DFT results

When MgAu2Ga in No. 194 is calculated with optB86b-vdW, the average DOS within approximately ±0.4 eV of the Fermi level is 0.220 states/eV per atom. When YNi2Al2(100) surface in No. 139 (4.0 Å thick layer) is calculated with PET-OMat-S (machine-learned potential), the E_surf is 1.34 J/m^2. When Cl replacing Se in Cd6SSe2Te3 in No. 25 (1/4 substitution) is calculated with r2SCAN+rVV10 (remark: doubtful: it includes the strain energy of another functional's geometry), the substitution energy E_sub is 0.51 eV. When CrIr2(001) surface in No. 63 (8.5 Å thick layer) is calculated with r2SCAN+rVV10, the E_surf is 3.19 J/m^2. We ran rev-vdW-DF2 on Pt replacing Ni in Ni3Si (trinickel silicide) in No. 194 (1/18 substitution) (remark: doubtful: it includes the strain energy of another functional's geometry) and found that its substitution energy E_sub is 0.22 eV. When RuB in P-6m2 is calculated with DFT (PBEsol), the average DOS within approximately ±0.4 eV of the Fermi level is 0.299 states/eV per atom. We ran DFT (r2SCAN) on W substituting for Ta in GaTaO4 in I41md (1 in 8) (remark: doubtful: the result may have an error that comes from the set-up or the analysis) and found that its largest on-site spin moment is 0.508 μ_B. When Y5Ge4 in No. 12 is calculated with hybrid DFT (HSE06), the average DOS within approximately ±0.4 eV of the Fermi level is 0.461 states/eV per atom. When Cd replacing Ir in Sr4IrO6 in No. 167 (1/4 substitution) is calculated with r2SCAN+rVV10, the total magnetization of the cell is 5 μ_B and the largest on-site spin moment is 0.832 μ_B. We ran hybrid DFT (HSE06) on a neutral La interstitial in LaTa6Sn6 in No. 191 (pure-element reservoirs, 26-atom supercell) (remark: doubtful: it includes the strain energy of another functional's geometry) and found that its formation energy is 2.62 eV. When TiCoAl in No. 107 is calculated with DFT (PBEsol), the average DOS within approximately ±0.4 eV of the Fermi level is 0.938 states/eV per atom. When LuScO3 in P63/mmc is calculated with optB88-vdW, the calculated maximum bandgap in the neighbourhood of the Fermi energy is 3.010 eV and the calculated E_gap (HOMO-LUMO) is 3.010 eV.